Computed values

At the TASK on r²SCAN geometries level, Al-doped InGaZnO₄ (R3m, 6.25% of Zn sites, 7.7×10²⁰ cm⁻³) (ordered uncharged dopants in a crystal with separate gallium and zinc layers, r2SCAN-optimized lattice of the undoped material, spin-orbit effects ignored) (remark: the same calculation in HSE06 missed its lab check) shows a calculated change in the band gap (undoped host with as many electrons in jellium) of -0.023 eV, a rise of the absorption edge (undoped host with as many electrons in jellium) of 0.906 eV, an optical effective mass (undoped host with as many electrons in jellium) of 0.399 m_e and a unscreened plasma energy (undoped host with as many electrons in jellium) of 1.63 eV.
At the DFT (r2SCAN) level, As-doped 3C-SiC (F-43m, 4.5×10²⁰ cm⁻³, 0.926% of Si sites substituted) (neutral dopants in a periodic supercell, undoped r2SCAN lattice parameters, without SOC) (remark: the same calculation in HSE06 missed its lab check) shows a calculated change in the band gap (undoped host with as many electrons in jellium) of -0.004 eV, an optical effective mass (undoped host with as many electrons in jellium) of 0.326 m_e and a unscreened plasma energy (undoped host with as many electrons in jellium) of 1.38 eV.
At the TASK on r²SCAN geometries level, 4H-SiC (P63mc) at a substitutional As doping level of 7.6×10²⁰/cm³ (1.56% of C lattice sites) (ordered array of neutral impurities on hexagonal (h) sites, 4 nearest-neighbor Si, pure host's r2SCAN lattice, local symmetry 3m, spin-orbit coupling neglected) (remark: the same calculation in HSE06 missed its lab check; another form is close in energy, and other methods may prefer it) shows a calculated change in the band gap (undoped host with as many electrons in jellium) of -0.020 eV, an optical effective mass (undoped host with as many electrons in jellium) of 0.407 m_e and a unscreened plasma energy (undoped host with as many electrons in jellium) of 1.60 eV.
According to DFT (r2SCAN), SiGe (F-43m) with P replacing 1.56% of the Ge atoms (3.7×10²⁰ cm⁻³) (non-SOC calculation, ordered alloy host at its undoped r2SCAN lattice constants, periodic neutral impurity array) (remark: the same calculation in HSE06 missed its lab check) has a calculated change in the band gap (undoped host with as many electrons in jellium) of -0.004 eV, an optical effective mass (undoped host with as many electrons in jellium) of 0.333 m_e and a unscreened plasma energy (undoped host with as many electrons in jellium) of 1.23 eV.
According to LAK on r²SCAN geometries, β-Ga₂O₃ (C2/m) with substitutional H_O at a concentration of 1.6×10²¹ cm⁻³ (2.78% of O sites) (neutral impurity under periodic boundary conditions, site surrounded by 3 Ga (1 being tetrahedral), site-symmetry group m (Cs), cell held at the undoped r2SCAN lattice, without spin-orbit coupling) (remark: the same calculation in HSE06 missed its lab check; another form is close in energy, and other methods may prefer it) has a calculated change in the band gap (undoped host with as many electrons in jellium) of -0.009 eV, a rise of the absorption edge (undoped host with as many electrons in jellium) of 1.345 eV, an optical effective mass (undoped host with as many electrons in jellium) of 0.482 m_e and a unscreened plasma energy (undoped host with as many electrons in jellium) of 2.13 eV.
At the LAK on r²SCAN geometries level, InGaZnO4 (R3m) with Ge on 25% of the Ga sites (3.1×10²¹ cm⁻³) (crystal with Ga and Zn in separate layers, periodic array of neutral dopants, at the undoped r2SCAN lattice, no spin-orbit coupling) (remark: the same calculation in HSE06 missed its lab check) shows a calculated change in the band gap (undoped host with as many electrons in jellium) of 0.034 eV, a rise of the absorption edge (undoped host with as many electrons in jellium) of 2.003 eV, an optical effective mass (undoped host with as many electrons in jellium) of 0.644 m_e and a unscreened plasma energy (undoped host with as many electrons in jellium) of 2.56 eV.
According to LAK on r²SCAN geometries, 3C-SiC (F-43m) containing 3.0×10²¹ cm⁻³ of substitutional B_C (6.25% of the C sublattice) (neutral dopants in a periodic supercell, undoped r2SCAN lattice parameters, without SOC) (remark: the same calculation in HSE06 missed its lab check) has a calculated change in the band gap (undoped host with as many holes in jellium) of 0.082 eV, an optical effective mass (undoped host with as many holes in jellium) of 0.742 m_e and a unscreened plasma energy (undoped host with as many holes in jellium) of 2.37 eV.
According to LAK on r²SCAN+rVV10 geometries, 2H-WSe₂ (P63/mmc) substitutionally doped with niobium to 5.0×10²⁰ cm⁻³ (3.12% of the tungsten sites) (layered bulk, neutral dopants in a periodic supercell, undoped r2SCAN+rVV10 lattice parameters, without SOC) (remark: the same calculation in HSE06 missed its lab check) has a calculated change in the band gap (undoped host with as many holes in jellium) of 0.001 eV.
At the DFT (r2SCAN) level, Si (Fd-3m) with Ga on 0.781% of the Si sites (3.9×10²⁰ cm⁻³) (periodic array of neutral dopants, at the undoped r2SCAN lattice, no spin-orbit coupling) (remark: the same calculation in HSE06 missed its lab check) shows a calculated change in the band gap (undoped host with as many holes in jellium) of 0.008 eV, an optical effective mass (undoped host with as many holes in jellium) of 0.344 m_e and a unscreened plasma energy (undoped host with as many holes in jellium) of 1.25 eV.
According to HSE06 on r²SCAN geometries, P-doped SnO₂ (P42/mnm, 4.17% of Sn sites substituted, 1.1×10²¹ cm⁻³) (neutral dopants in a periodic supercell, undoped r2SCAN lattice parameters, without SOC) (remark: this method missed its lab check) has a calculated change in the band gap (undoped host with as many electrons in jellium) of -0.113 eV, a rise of the absorption edge (undoped host with as many electrons in jellium) of 1.437 eV, an optical effective mass (undoped host with as many electrons in jellium) of 0.377 m_e and a unscreened plasma energy (undoped host with as many electrons in jellium) of 2.05 eV.
At the HSE06 on r²SCAN geometries level, β-Ga₂O₃ (C2/m) with substitutional Br_O at a concentration of 1.6×10²¹ cm⁻³ (2.78% of O sites) (periodic array of neutral dopants, site beside 3 Ga (1 of them tetrahedral), at the undoped r2SCAN lattice, no spin-orbit coupling) (remark: this method missed its lab check; forms that distort the whole host were lower) shows a calculated change in the band gap (undoped host with as many electrons in jellium) of -0.168 eV, a rise of the absorption edge (undoped host with as many electrons in jellium) of 1.290 eV, an optical effective mass (undoped host with as many electrons in jellium) of 0.450 m_e and a unscreened plasma energy (undoped host with as many electrons in jellium) of 2.20 eV.
According to LAK on r²SCAN geometries, Ge (Fd-3m) doped with 1.85 at.% substitutional Te (8.1×10²⁰ cm⁻³) (regularly spaced neutral dopants, constrained to the pristine r2SCAN cell, no SO coupling, CBM assigned to the L point) (remark: the same calculation in HSE06 missed its lab check) has a calculated change in the band gap (undoped host with as many electrons in jellium) of -0.015 eV.
At the DFT (r2SCAN) level, 3C-SiC (F-43m) with Sb on 1.56% of the Si sites (7.6×10²⁰ cm⁻³) (periodic array of neutral dopants, at the undoped r2SCAN lattice, no spin-orbit coupling) (remark: the same calculation in HSE06 missed its lab check) shows a calculated change in the band gap (undoped host with as many electrons in jellium) of -0.006 eV, an optical effective mass (undoped host with as many electrons in jellium) of 0.343 m_e and a unscreened plasma energy (undoped host with as many electrons in jellium) of 1.74 eV.
According to HSE06 on r²SCAN geometries, SiGe (F-43m) with Sb replacing 3.7% of the Ge atoms (8.7×10²⁰ cm⁻³) (non-SOC calculation, ordered alloy host at its undoped r2SCAN lattice constants, periodic neutral impurity array) (remark: this method missed its lab check) has a calculated change in the band gap (undoped host with as many electrons in jellium) of -0.036 eV, an optical effective mass (undoped host with as many electrons in jellium) of 0.361 m_e and a unscreened plasma energy (undoped host with as many electrons in jellium) of 1.82 eV.
According to TASK on r²SCAN geometries, InP (F-43m) with Te replacing 3.7% of the P atoms (7.3×10²⁰ cm⁻³) (without spin-orbit coupling, r2SCAN+rVV10 cell size and shape kept as before doping, periodically spaced neutral dopants) (remark: the same calculation in HSE06 missed its lab check) has a calculated change in the band gap (undoped host with as many electrons in jellium) of -0.026 eV.
At the LAK on r²SCAN geometries level, Ia-3 In₂O₃ with 9.5×10²⁰ Cl atoms/cm³ occupying 2.08% of the O positions (neutral dopants in a periodic supercell, undoped r2SCAN lattice parameters, without SOC) (remark: the same calculation in HSE06 missed its lab check) shows a calculated change in the band gap (undoped host with as many electrons in jellium) of -0.006 eV, a rise of the absorption edge (undoped host with as many electrons in jellium) of 1.180 eV, an optical effective mass (undoped host with as many electrons in jellium) of 0.392 m_e and a unscreened plasma energy (undoped host with as many electrons in jellium) of 1.83 eV.
According to LAK on r²SCAN geometries, InAs (F-43m) with Si on 1.56% of the As sites (2.8×10²⁰ cm⁻³) (periodic array of neutral dopants, at the undoped r2SCAN+rVV10 lattice, no spin-orbit coupling) (remark: the same calculation in HSE06 missed its lab check) has a calculated change in the band gap (undoped host with as many holes in jellium) of 0.002 eV, a rise of the absorption edge (undoped host with as many holes in jellium) of 0.242 eV, an optical effective mass (undoped host with as many holes in jellium) of 0.484 m_e and a unscreened plasma energy (undoped host with as many holes in jellium) of 0.890 eV.
According to TASK on r²SCAN geometries, Si₃Ge in the P-4m2 structure with 4.17% B occupancy of the Si sublattice (1.5×10²¹ cm⁻³) (ordered alloy, periodic array of neutral dopants, site beside 4 Si, at the undoped r2SCAN lattice, site symmetry -42m, no spin-orbit coupling) (remark: the same calculation in HSE06 missed its lab check; another form is close in energy, and other methods may prefer it) has a calculated change in the band gap (undoped host with as many holes in jellium) of 0.034 eV, an optical effective mass (undoped host with as many holes in jellium) of 0.345 m_e and a unscreened plasma energy (undoped host with as many holes in jellium) of 2.45 eV.
At the LAK on r²SCAN geometries level, 4H-SiC (P63mc) with Sb on 6.25% of the Si sites (3.0×10²¹ cm⁻³) (periodic array of neutral dopants, site beside 4 C (quasi-cubic), at the undoped r2SCAN lattice, site symmetry 3m, no spin-orbit coupling) (remark: the same calculation in HSE06 missed its lab check; another form is close in energy, and other methods may prefer it) shows a calculated change in the band gap (undoped host with as many electrons in jellium) of -0.080 eV, an optical effective mass (undoped host with as many electrons in jellium) of 0.517 m_e and a unscreened plasma energy (undoped host with as many electrons in jellium) of 2.84 eV.
At the DFT (r2SCAN) level, monoclinic Ga₂O₃ (β phase, C2/m) with a substitutional F density of 9.5×10²⁰/cm³ (1.67% of the O lattice sites) (neutral impurity under periodic boundary conditions, site surrounded by 3 Ga (1 being tetrahedral), site-symmetry group m (Cs), cell held at the undoped r2SCAN lattice, without spin-orbit coupling) (remark: the same calculation in HSE06 missed its lab check; another form is close in energy, and other methods may prefer it) shows a calculated change in the band gap (undoped host with as many electrons in jellium) of -0.012 eV, a rise of the absorption edge (undoped host with as many electrons in jellium) of 1.039 eV, an optical effective mass (undoped host with as many electrons in jellium) of 0.425 m_e and a unscreened plasma energy (undoped host with as many electrons in jellium) of 1.76 eV.
At the LAK on r²SCAN geometries level, SiGe (F-43m) with In on 3.12% of the Ge sites (7.3×10²⁰ cm⁻³) (ordered alloy, periodic array of neutral dopants, at the undoped r2SCAN lattice, no spin-orbit coupling) (remark: the same calculation in HSE06 missed its lab check) shows a calculated change in the band gap (undoped host with as many holes in jellium) of 0.015 eV, an optical effective mass (undoped host with as many holes in jellium) of 0.335 m_e and a unscreened plasma energy (undoped host with as many holes in jellium) of 1.74 eV.
At the DFT (r2SCAN) level, GaN (P63mc) with Ge on 1.39% of the Ga sites (6.1×10²⁰ cm⁻³) (periodic array of neutral dopants, at the undoped r2SCAN lattice, no spin-orbit coupling) (remark: the same calculation in HSE06 missed its lab check) shows a calculated change in the band gap (undoped host with as many electrons in jellium) of -0.012 eV, a rise of the absorption edge (undoped host with as many electrons in jellium) of 1.079 eV, an optical effective mass (undoped host with as many electrons in jellium) of 0.370 m_e and a unscreened plasma energy (undoped host with as many electrons in jellium) of 1.51 eV.
According to DFT (r2SCAN), β-Ga₂O₃ (C2/m) with substitutional Si_Ga at a concentration of 1.6×10²¹ cm⁻³ (4.17% of Ga sites) (neutral dopant in a periodic supercell, site coordinated by 4 O, undoped r2SCAN lattice parameters, Cs site symmetry, without SOC) (remark: the same calculation in HSE06 missed its lab check) has a calculated change in the band gap (undoped host with as many electrons in jellium) of -0.020 eV, a rise of the absorption edge (undoped host with as many electrons in jellium) of 1.356 eV, an optical effective mass (undoped host with as many electrons in jellium) of 0.483 m_e and a unscreened plasma energy (undoped host with as many electrons in jellium) of 2.13 eV.
According to DFT (r2SCAN), Ia-3 In₂O₃ with 9.5×10²⁰ W atoms/cm³ occupying 3.12% of the In positions (charge-neutral periodic doping, site bonded to 6 oxygen atoms, cell fixed to the undoped r2SCAN lattice, dopant site symmetry 2, no spin-orbit interaction) (remark: the same calculation in HSE06 missed its lab check; another form is close in energy, and other methods may prefer it) has a calculated change in the band gap (undoped host with as many electrons in jellium) of -0.020 eV, a rise of the absorption edge (undoped host with as many electrons in jellium) of 1.206 eV, an optical effective mass (undoped host with as many electrons in jellium) of 0.388 m_e and a unscreened plasma energy (undoped host with as many electrons in jellium) of 1.84 eV.